Computed values

Calculations on BiPtMn in No. 216 with DFT-r2SCAN yield a formation energy of -0.39 eV per atom. With DFT-r2SCAN, we obtain for YLiSe2 in No. 166 a formation energy of -1.97 eV per atom. Measurements on Cr2O3(H2O) (phase not stated) find a formation enthalpy of -360 kcal/mol (298 K). Calculations on α-chromium oxyhydroxide in No. 160 with r2SCAN+rVV10 yield a formation energy of -1.96 eV per atom. Calculations on Ni3Sr2Si3P6 in No. 155 with DFT-r2SCAN yield a formation energy of -0.51 eV per atom. Calculations on ScAu2In in Fm-3m with DFT-PBE yield a formation energy of -0.63 eV per atom. Calculations on Mn4P2Se in No. 59 with DFT-r2SCAN yield a formation energy of -0.62 eV per atom. Calculations on CoFeAs in No. 129 with DFT-r2SCAN yield a formation energy of -0.06 eV per atom. Calculations on Ti2SeBr4 in No. 44 with r2SCAN+U+rVV10 yield a formation energy of -1.25 eV per atom. Calculations on VMgLiF7 in No. 74 with r2SCAN+U yield a formation energy of -3.27 eV per atom. Calculations on Fe2Mn2GeN5 in No. 5 with DFT-r2SCAN yield a formation energy of -0.30 eV per atom. With DFT-r2SCAN, we obtain for Ti3Re4Si2 in P-6 a formation energy of -0.41 eV per atom. With DFT-r2SCAN, we obtain for SrTl2O2F4 in No. 68 a formation energy of -2.31 eV per atom. Calculations on CsHgI3 in P21/c with r2SCAN+rVV10 yield a formation energy of -0.93 eV per atom. Calculations on LuLiAs in No. 129 with DFT-PBE yield a formation energy of -0.94 eV per atom. With r2SCAN+D4, we obtain for (C2H6O)(Br2) in C2/c a formation energy of -0.26 eV per atom. Calculations on V2ScCsO7 in No. 160 with DFT-r2SCAN yield a formation energy of -2.89 eV per atom. Calculations on Sc8Ru3Ir2 in Pm-3m with DFT-PBE yield a formation energy of -0.56 eV per atom. Calculations on CaHfO4H2 in No. 18 with r2SCAN+rVV10 yield a formation energy of -2.71 eV per atom. Calculations on PbMg in No. 187 with DFT-r2SCAN yield a formation energy of -0.03 eV per atom. Calculations on Rb2Cs7Te10 in No. 10 with r2SCAN+rVV10 yield a formation energy of -0.99 eV per atom. Calculations on bismuth orthoborate in No. 155 with r2SCAN+rVV10 yield a formation energy of -1.98 eV per atom. Calculations on Ag3GdLi6 in No. 12 with DFT-r2SCAN yield a formation energy of -0.12 eV per atom. Calculations on CoCs2SiO5 in No. 160 with r2SCAN+U yield a formation energy of -1.96 eV per atom. Calculations on Cs2LiCrCl6 in P-3m1 with r2SCAN+rVV10 yield a formation energy of -2.09 eV per atom. With HSEsol, we obtain for Ba2NCl in No. 166 a formation energy of -1.48 eV per atom. With DFT-HSE06, we obtain for La2LuAlO6 in R-3 a formation energy of -3.45 eV per atom. With DFT-PBE, we obtain for FeTiSi in No. 189 (spin-unpolarized) a formation energy of -0.71 eV per atom. With r2SCAN+U+rVV10, we obtain for Mn2Ge3O8 in P63mc a formation energy of -1.93 eV per atom. With DFT-r2SCAN, we obtain for TlPd2Sb in No. 187 a formation energy of -0.31 eV per atom. Calculations on CrAgF5 in No. 2 with r2SCAN+U yield a formation energy of -2.30 eV per atom. With r2SCAN+U, we obtain for FeSb2O6 in No. 71 a formation energy of -1.56 eV per atom. With DFT-r2SCAN, we obtain for TiNaO2F in No. 33 a formation energy of -3.14 eV per atom.